First-principles data

formula & symmetry & case & functional & remark & result \\
\hline
As4SiS8 & F-43m & at 4.5 GPa & TASK & - & hole effective mass (harmonic mean over directions) 0.564 m₀; 50th-percentile optical transition energy 4.445 eV \\
YCrFeCoC & Pmmm & -1.5% isotropic strain within the (001) plane & GGA-PBEsol & - & near-Fermi-level density of states (DOS, window half-width ≈ 0.2 eV) 0.869 states/eV per atom; near-E_F spin polarization -15.24 %; maximum local spin moment 1.195 Bohr magnetons; ΔE vs. the undeformed cell 5.851 meV/atom; mean in-plane stress (negative in compression) -5.778 GPa \\
Sr₃Ge₂O₇ & I4/mmm & - & r²SCAN & - & hole effective mass (harmonic mean over directions) 1.446 m₀ \\
Au₈In & I4/mmm & -0.75% axial strain in the [110] direction & r²SCAN & doubtful & near-Fermi-level density of states (DOS, window half-width ≈ 0.2 eV) 0.311 states/eV per atom \\